Simulation summary

Mg4Rh2PtAu(10-10) slab [R-3m], 3.8 Å film / r2SCAN (remark: doubtful) / D(E) averaged from about 0.2 eV below to about 0.2 eV above EF 0.473 states/eV per atom
MnCoGe [P-62m] / r2SCAN (remark: doubtful: it relaxed to a cell whose proportions differ from the given one's by over 8%) / D(E) averaged from about 0.2 eV below to about 0.2 eV above EF 0.260 states/eV per atom / degree of spin polarisation around EF 38.72 % / GH 57.57 GPa / E_VRH 151.8 GPa / stiffness matrix element C11 228.0 GPa / stiffness matrix element C12 92.60 GPa
AuSn4Sb(0 0 1) slab [C2/c], 5.9 Å film / PBEsol / D(E) averaged from about 0.2 eV below to about 0.2 eV above EF 0.412 states/eV per atom
Mg2Zn2Al, (100) thin film, about 13 Å thick (on the ordered crystal's own axes), with In for the outermost Mg / PBEsol / D(E) averaged from about 0.2 eV below to about 0.2 eV above EF 0.414 states/eV per atom
kotulskite (PdTe) [P63/mmc], (10-10) surface, 14.4 Å film / LDA / D(E) averaged from about 0.2 eV below to about 0.2 eV above EF 0.500 states/eV per atom
MgLaCu2, (10-10) film, about 8 Å thick, with Co for the outermost Cu / HSE03 / D(E) averaged from about 0.2 eV below to about 0.2 eV above EF 0.540 states/eV per atom / degree of spin polarisation around EF -9.75 % / maximum spin magnetic moment on a single atom 1.745 Bohr magnetons
VZnGa2, (100) film, about 9 Å thick, with Ti for the outermost V / PBEsol / D(E) averaged from about 0.2 eV below to about 0.2 eV above EF 0.796 states/eV per atom / degree of spin polarisation around EF -3.79 %
BaMgCu2 [P63/mmc], (11-20) surface, 9.0 Å film / optB88-vdW / D(E) averaged from about 0.2 eV below to about 0.2 eV above EF 0.561 states/eV per atom